First-principles data

| formula | symmetry | system | functional | remark | result |
|---|---|---|---|---|---|
| Nb3V2Cr | Cmmm, #65 | - | DFT-r2SCAN | doubtful: the cell and its end members may not have kept one structure | energy of mixing from V5Cr and Nb5Cr in the Cmmm structure 30.90 meV/atom |
| MgC2 | P42/mnm | -0.8% biaxial strain in the (110) plane | DFT-HSE06 | - | calculated band gap 3.73 eV |
| CaGaH5 | P2_1, #4 | +2% isotropic strain within the (001) plane | DFT-PBEsol | without LO-TO splitting | top optical phonon 1899 cm⁻¹ |
| BeMg3Se4 | I-42m, #121 | at the lattice parameters of BeMg3S4 | DFT-r2SCAN | - | static permittivity 6.4 |
| HfZr2TiO8 | P-42m, #111 | - | optPBE-vdW | - | calculated band gap 3.33 eV |
| AgHfVO5 | C2/c, #15 | - | DFT (LDA) | doubtful | mean electron mass 1.10 electron masses |
| HgGa4P4Te | R3m, #160 | - | PET-OMat-S (machine-learned potential) | - | volume 23.3 Å³ per atom |
| MgIn2Te4 | P-42m, #111 | - | DFT-PBEsol | - | hole mass (harmonic mean over directions) 0.286 m_e; shear modulus (Hill average) 13.56 GPa; Young's modulus (Hill average) 34.86 GPa; elastic constant C11 41.13 GPa; elastic constant C12 26.15 GPa |
| Zr3SSeTe4 | P3m1, #156 | ε_biax = +2% in the (0001) plane, all other strains zero | rVV10 | - | lowest optical phonon at the zone centre (negative if imaginary) 16.95 cm⁻¹ |
| Mg2PdAg | P4/mmm | - | DFT-PBEsol | - | volume 16.6 Å³ per atom |
| Mg8SeTe7 | P3m1 | - | DFT-r2SCAN | without LO-TO splitting | top optical phonon 310 cm⁻¹ |
| half-Heusler TiPtGe | F-43m, #216 | -3% isotropic strain within the (110) plane | DFT-r2SCAN | - | calculated smallest direct gap 1.846 eV |